Simulation summary

InGaZnO$_{4}$ in the amorphous state, O atom (bonded to 1 In and 2 Ga; 2.61 Å from the defect) at an O vacancy holding one H (charge +1; as H on metal; the missing O was bonded to 2 In, 1 Ga and 1 Zn; nearest metals In at 2.0 Å, Zn at 2.1 Å, Ga at 2.2 Å, In at 2.8 Å and Zn at 3.2 Å) by HSE06 on r2SCAN geometries (remark: such values missed their lab check; a learned potential made the glass) → C_Q(¹⁷O) 6.55 MHz